Computed values

* the gas-phase ligand exchange WO(CH3)F3 + Al(CH3)3 → WO(CH3)2F2 + Al(CH3)2F: ωB97M-V//ωB97X-D3(BJ) (ωB97X-V for some structures) Eckart-barrier tunneling enhancement factor at the highest saddle point at 100 °C 1, Eckart-barrier tunneling enhancement factor at the highest saddle point at 200 °C 1, Eckart-barrier tunneling enhancement factor at the highest saddle point at 300 °C 1, Eckart-barrier tunneling enhancement factor at the highest saddle point at 400 °C 1
* ordered In0.25Al0.75P (P-43m), B_P, atomically ordered alloy: r²SCAN (remark: the spin is unsure) no. of unpaired electrons for defect charge +1 3, no. of unpaired electrons for defect charge -1 1, no. of unpaired electrons for defect charge -2 0.0, μ_B in the PAW sphere at defect charge state q = +1 0.65 μB, μ_B in the PAW sphere at defect charge state q = -1 0.20 μB
* SiGe (F-43m) with Be on 6.25% of the Ge sites (1.5×10²¹ cm⁻³), ordered alloy, periodic array of neutral dopants, at the undoped r2SCAN lattice, no spin-orbit coupling: HSE06 on r2SCAN geometries (remark: this method missed its lab check) calculated dopant-induced band-gap change ΔEg between host-derived band edges -0.174 eV
* SiO2 on (11-20) 4H-SiC, O atom (bonded to 1 H at 0.98 Å and 1 Si at 1.64 Å with an angle of 112°; bonded to the added H; 1.5 Å into the amorphous SiO2 from the interface) at an O vacancy with added H (charge -1; 0.8 Å into the amorphous SiO2 from the interface) in a stack: PBEsol ΔSCF on HSE06 geometries (remark: atoms' shifts narrowly missed their lab check; one small model of the interface; its carriers may lie in a trap of the stack's own; the passivant doesn't stay bonded at the defect) ΔBE (O 1s, same atom, with defect minus without) -1.37 eV, initial-state part of the defect-induced O 1s BE shift (same atom, with vs. without the defect) -1.69 eV, final-state contribution to the O 1s core-level shift relative to the same atom without the defect 0.32 eV